Simulation summary

TiSi2 (titanium disilicide) [Fddd, #70], freestanding (001) thin film (t = 1.7 nm), a < b < c setting, 8 atomic planes, ordered O adatoms on the top face, coverage 5.1 nm⁻²
functional: r2SCAN
O height above the topmost atom of the film: 0.80 Å
shortest O–Si adsorbate–substrate distance: 1.76 Å

NiAl (nickel monoaluminide) [Pm-3m, #221], freestanding (100) thin film (t = 0.72 nm), 5 atomic layers thick, Al-terminated top and bottom, top side covered with 6.1 ordered O adatoms per nm²
functional: r2SCAN
O height above the topmost atom of the film: 1.16 Å
shortest O–Al adsorbate–substrate distance: 1.76 Å

Rh (rhodium) [Fm-3m, #225], freestanding (111) thin film (t = 1.1 nm), slab of 5 atomic layers, ordered O adlayer (8 atoms/nm²) on the top surface
functional: r2SCAN
remark: magnetic here, unlike the bulk, perhaps spuriously
O height above the topmost atom of the film: 1.16 Å
shortest O–Rh adsorbate–substrate distance: 1.95 Å

Ru (ruthenium) [P63/mmc, #194], freestanding (0001) thin film (t = 0.64 nm), slab of 3 atomic layers, ordered O adlayer (7.9 atoms/nm²) on the top surface
functional: r2SCAN
O height above the topmost atom of the film: 1.17 Å
shortest O–Ru adsorbate–substrate distance: 1.98 Å

RhAl (rhodium aluminide) [Pm-3m, #221], freestanding (110) thin film (t = 0.63 nm), slab of 3 atomic layers, ordered O adlayer (8 atoms/nm²) on the top surface
functional: r2SCAN
O height above the topmost atom of the film: 0.88 Å
shortest O–Al adsorbate–substrate distance: 1.78 Å
shortest O–Rh adsorbate–substrate distance: 2.21 Å